DFT results

La3Co2B2N3(001) surface [I4/mmm], LaN-terminated, with N beneath; r2SCAN meta-GGA; work function 1.89 eV
Zr4N3(001) surface [I4/mmm], Zr-terminated, with 2 N beneath; r2SCAN meta-GGA; work function 2.30 eV
La9AlSn2(001) surface [P4/mmm], terminated by 2 La, with LaSn, 2 La and LaAl beneath; r2SCAN meta-GGA; work function 3.34 eV
PrPdSn [P-62m], (10-10) surface, ending in half a plane of PrPdSn over Sn; r2SCAN meta-GGA; work function 3.78 eV
Ni2Pd5 [I4/mmm], (001) surface, ending in Pd over Ni; r2SCAN meta-GGA; work function 4.90 eV
Ru4Si3(100) surface [Pnma], terminated by Ru (out of Ru3Si), with Ru (out of Ru3Si), Si, a half-occupied layer of Ru2Si2, Ru2Si (out of Ru3Si), Ru2Si (out of Ru3Si) and Si beneath; r2SCAN meta-GGA; work function 4.51 eV
CaAgBi(0001) surface [P63mc], Ag-terminated, with Bi beneath; r2SCAN+rVV10; work function 4.88 eV
Ba4Nb3O12(10-10) surface [P63mc], terminated by a half-occupied layer of O, with Ba2Nb2O2, 6 O and Ba3Nb2O3 beneath; r2SCAN meta-GGA; work function 6.12 eV